DFT results

DFT-r2SCAN predicts that B2 plutonium antimonide has a formation energy per atom of -0.9 eV per atom. In experiments on PuSb (Fm-3m), the formation enthalpy is -150 kJ/mol (298 K).
BEEF-vdW gives V2MnSn5Si (C2) (+3.6% biaxial strain in the (001) plane) a net magnetization of 0.5 μB per atom.
DFT-PBEsol predicts that NaInSe2 (I-42d, No. 122) (keeping the NaInS2 lattice) has a directionally averaged hole effective mass (harmonic mean) of 0.438 m0.
DFT-PBEsol gives SrPd2In (P63/mmc) a density of electronic states g(E) within roughly 0.2 eV on either side of the Fermi level of 0.475 states/eV per atom.